Computed values

formula	symmetry	case	functional	remark	E(0/1+) - E_VBM [eV]	E_CBM - E(0/1+) [eV]
monoclinic HfO₂	P2₁/c	interstitial Li atom (Liᵢ), total spin moment of 0 μB in the +1 charge state and 1 μB in the 0 charge state	HISS	one charge is never the lowest (negative U); this method missed its lab check	6.20	0.37